Computed values

Crystal; Space group; Functional; Result
Ca3AlO; Pm-3m; SevenNet-0 (machine-learned potential); "shear modulus (Hill average) 31.87 GPa; Young's modulus (Hill average) 81.16 GPa; elastic constant C11 92.70 GPa; elastic constant C12 43.10 GPa; elastic constant C44 37.69 GPa; Poisson's ratio (Hill average) 0.273"
Ba1 Ca2 S3; Immm; SevenNet-l3i5 (machine-learned potential); "shear modulus (Hill average) 23.44 GPa; Young's modulus (Hill average) 59.76 GPa; Poisson's ratio (Hill average) 0.275; longitudinal speed of sound in a polycrystal 4.934 km/s; transverse speed of sound in a polycrystal 2.749 km/s; elastic Debye temperature 300.2 K"
Cs1 K1 Pb2 Tl2; P4mm; LDA; "shear modulus (Hill average) 6.59 GPa; Young's modulus (Hill average) 17.51 GPa; elastic constant C11 27.08 GPa; elastic constant C12 11.59 GPa; elastic constant C13 13.67 GPa; elastic constant C33 21.98 GPa"
CuTl2PSe2; I-4m2; PET-OMat-S (machine-learned potential); "shear modulus (Hill average) 20.39 GPa; Young's modulus (Hill average) 53.35 GPa; elastic constant C11 79.67 GPa; elastic constant C12 22.09 GPa; elastic constant C13 38.44 GPa; elastic constant C33 59.70 GPa"
Ba1 Mg1 Na2; Fm-3m; PET-OMat-S (machine-learned potential); "shear modulus (Hill average) 3.15 GPa; Young's modulus (Hill average) 8.79 GPa; elastic constant C11 15.34 GPa; elastic constant C12 13.09 GPa; elastic constant C44 6.09 GPa; Poisson's ratio (Hill average) 0.394"
In5 P4 Sb1; I-4m2; PBEsol; "shear modulus (Hill average) 28.18 GPa; Young's modulus (Hill average) 73.16 GPa; elastic constant C11 104.5 GPa; elastic constant C12 29.98 GPa; elastic constant C13 47.67 GPa; elastic constant C33 83.95 GPa"
Al5 As1 P4; Imm2; PET-MAD-S 1.6 (machine-learned potential); "shear modulus (Hill average) 46.08 GPa; Young's modulus (Hill average) 115.3 GPa; Poisson's ratio (Hill average) 0.251; Vickers hardness (empirical estimate) 6.959 GPa; longitudinal speed of sound in a polycrystal 7.239 km/s; transverse speed of sound in a polycrystal 4.177 km/s"
Au1 Ca1 Mn1 Si2; I-4m2; MACE-MPA-0 (machine-learned potential); "shear modulus (Hill average) 46.03 GPa; Young's modulus (Hill average) 115.7 GPa; elastic constant C11 136.2 GPa; elastic constant C12 37.67 GPa; elastic constant C13 56.35 GPa; elastic constant C33 143.9 GPa"
Ge1 O6 Sr2 Ti1; Fm-3m; PBEsol; "shear modulus (Hill average) 120.5 GPa; Young's modulus (Hill average) 297.5 GPa; Poisson's ratio (Hill average) 0.234; longitudinal speed of sound in a polycrystal 7.789 km/s; transverse speed of sound in a polycrystal 4.587 km/s"
Al9 Nb1 Ta1 Ti1; Fmm2; MACE-MPA-0 (machine-learned potential); "shear modulus (Hill average) 106.2 GPa; Young's modulus (Hill average) 257.6 GPa; Poisson's ratio (Hill average) 0.213; longitudinal speed of sound in a polycrystal 7.582 km/s; transverse speed of sound in a polycrystal 4.576 km/s; elastic Debye temperature 605.3 K"
Al2 Ga1 Hf1; I4/mmm; PET-OMat-S (machine-learned potential); "shear modulus (Hill average) 70.05 GPa; Young's modulus (Hill average) 171.8 GPa; elastic constant C11 167.0 GPa; elastic constant C12 96.03 GPa; elastic constant C13 56.66 GPa; elastic constant C33 189.3 GPa"
Mo1 Pd5; P-62m; EAM (force field); "shear modulus (Hill average) 37.79 GPa; Young's modulus (Hill average) 105.3 GPa; elastic constant C11 218.6 GPa; elastic constant C12 148.5 GPa; elastic constant C13 115.6 GPa; elastic constant C33 279.1 GPa"